ωB97M-V//PBE0-D3(BJ) predicts that the gas-phase reaction SnCl3(NHEt) → SnCl3(NH2) + C2H4 (remark: not checked against measurements) has an activation enthalpy at 298 K (one step) of 300.3 kJ/mol, a Gibbs energy of activation at 298 K and 1 bar (one step) of 298 kJ/mol, a Gibbs energy of activation at 500 K and 1 bar (one step) of 297 kJ/mol and a Gibbs energy of activation at 700 K and 1 bar (one step) of 296 kJ/mol.
transition-state theory on r²SCAN+rVV10 gives the reaction HfCp(NMe2)3 → Hf(C5H5)(NMe2)2* + NMe2* (HfCp(NMe2)3 = (cyclopentadienyl)tris(dimethylamido)hafnium) at a full inhibitor layer of pyrrole (bound by pyrrole → C4H4N* + ½ H2; 4.7 per nm²) on bare W(110) surface (1.48 nm² supercell, gas pressure 10 Pa) (remark: not checked against measurements; a structure isn't fully relaxed; from a constrained structure, not a true saddle; the final products' energy is unknown; with estimated vibrations) a log10 of the net rate per site in s⁻¹, ignoring competing reactions (150 °C) of -59.9, a log10 of the net rate per site in s⁻¹, ignoring competing reactions (250 °C) of -49.8 and a log10 of the net rate per site in s⁻¹, ignoring competing reactions (350 °C) of -43.0.
r²SCAN predicts that a Zn atom (bonded to 4 O; 2.15 Å from the defect) at an O vacancy (charge +2; the missing O was bonded to 1 In, 1 Ga and 2 Zn; nearest metals Ga at 2.0 Å, Zn at 2.1 Å, Zn at 2.6 Å, In at 2.7 Å and Zn at 3.2 Å) in amorphous In-Ga-Zn oxide (In:Ga:Zn = 1:1:4) (remark: not checked against measurements; a learned potential made the glass; includes a lasting rearrangement of the glass; without the cell's charged background, about 0.2 eV higher per unit of positive charge; with the core hole its sign may differ) has an initial-state Zn 1s binding-energy shift (relative to its element's mean in the defect-free film) of 0.74 eV and an initial-state Zn 1s binding-energy shift (relative to the same atom without the defect) of 0.48 eV.
r²SCAN gives a Zn atom (bonded to 4 O; to 5 O without the defect; 2.53 Å from the defect) at an O vacancy holding one H (charge +1; as H on metal; the missing O was bonded to 1 In, 1 Ga and 1 Zn; nearest metals Ga at 2.0 Å, In at 2.3 Å, Zn at 2.5 Å, Ga at 2.8 Å and Ga at 3.2 Å) in amorphous InGaZnO4 (a-InGaZnO4) (remark: not checked against measurements; a learned potential made the glass; without the cell's charged background, about 0.2 eV higher per unit of positive charge; with the core hole its sign may differ) an initial-state Zn 1s binding-energy shift (relative to its element's mean in the defect-free film) of 0.76 eV and an initial-state Zn 1s binding-energy shift (relative to the same atom without the defect) of 0.73 eV.